formula, symmetry, functional, volume [Å³/atom]
Na2Se5, C2/m, PET-MAD-S 1.6 (machine-learned potential), 25.2